Calculated properties

When Ti2IrO6 (P42/mnm) is calculated with r2SCAN meta-GGA, the E_form is -2.45 eV atom⁻¹.
We ran r2SCANh on Ga₂₀Sn₄TeO₄₀ (C2/m) and found that its E_form is -1.98 eV atom⁻¹.
When ScInAl₂O₆ (Pmc2₁) is calculated with r2SCAN meta-GGA, the E_form is -3.05 eV atom⁻¹.
We ran r2SCAN meta-GGA on RhIrPt (P-3m1) and found that its E_form is -0.02 eV atom⁻¹.